VCoIrSi3 [R3m], 2 + 2 superlattice / r2SCAN meta-GGA / calculated density: 7.552 g/cm3 / mean NN distance: 2.361 Å / cell parameter a: 3.865 Å / c lattice constant: 39.40 Å / Co–neighbour distance averaged over the 8 closest atoms: 2.349 Å / Ir–neighbour distance averaged over the 8 closest atoms: 2.454 Å
K6OSeS [P3m1, trigonal], 1:1 superlattice / DFT-LDA / E_onset (α = 10 μm⁻¹): 2.846 eV / reflectance (589 nm): 15.14 % / refractive index at 589 nm: 2.263 / extinction coefficient at 589 nm: 0.141 / refractive index at 193 nm: 1.078 / extinction coefficient at 193 nm: 1.283
CsBaSb [P4/nmm, tetragonal] / HSE06 hybrid DFT / computed electronic band gap: 1.56 eV
BaSrPb4 [P21/m], 2 + 2 superlattice / r2SCAN meta-GGA / bulk modulus B: 33 GPa